Task: estimate the r2SCAN+rVV10 result for La2V5Sb3 (space group Amm2).
Answer: energy of formation -0.5 eV per atom

Q: What does a learned potential, on a structure that the potential relaxed and DFT didn't give for AuSbO3 (space group C2/m)?
A: The volume by a learned potential, on a structure that it relaxed and DFT didn't is 15.03 Å³ per atom, the formation energy by a learned potential, on a structure that it relaxed and DFT didn't is -0.995 eV per atom and the energy above rivals by a learned potential, on a structure that it relaxed and DFT didn't is 75 meV per atom.

Task: estimate the r2SCAN result for Mn1 Ru4 (space group R-3m, No. 166).
Answer: net moment 0.0 μB per atom

Q: What does HSE06 give for Cu3 Ga1 Ir4 Os2 S16 Ta2 (space group I-42m, No. 121)?
A: The volume is 17 Å³ per atom.

Q: What does DD-RSH-CAM give for MgSiO3 (space group C2/m)?
A: The calculated excess of the least direct gap over the band gap by DD-RSH-CAM is 0.30 eV.

Q: What does HSE06 give for Ir1 P1 Sb1 (space group P2$_1$2$_1$2, No. 18)?
A: The calculated band gap is 0.7 eV.

Task: estimate the r2SCAN result for C2 Mn4 Mo1 (space group Cmcm, No. 63).
Answer: shear modulus 79 GPa and Young's modulus 193 GPa

Q: What does r2SCAN give for the (201) facet of As2 Co1 (space group Pnnm, No. 58) (spin polarization neglected)?
A: The surface energy is 1.3 J/m².

Task: estimate the r2SCAN result for Ba6AuScHf2Ti2O18 (space group P3m1).
Answer: energy of formation -3.1 eV per atom

Task: estimate the r2SCAN+rVV10 result for Bi2 Ge2 S5 (space group Pc, No. 7).
Answer: energy of formation -0.4 eV per atom

Task: estimate the r2SCAN+U result for La2 O6 Tb1 Ti1 (space group Pmmm, No. 47) (remark: 4f moments left out).
Answer: net moment 0.0 μB per atom

Task: estimate the r2SCAN+U+rVV10 result for Sr3Co2O5Br2 (space group Imm2).
Answer: energy of formation -2.2 eV per atom